First-principles data

O vacancy near the amorphous SiO<sub>2</sub>/amorphous InGaZnO<sub>4</sub> interface (model 2), 5.7 Å into the amorphous SiO2 from interface 2; DFT-r2SCAN (remark: one site in one model; one charge is only metastable; a lower state of another sort isn't counted; the same calculation in HSE06 missed its lab check); (+2/+1) charge transition level above the VBM of amorphous InGaZnO<sub>4</sub>: 1.81 eV; (+2/0) charge transition level above the VBM of amorphous InGaZnO<sub>4</sub>: 1.75 eV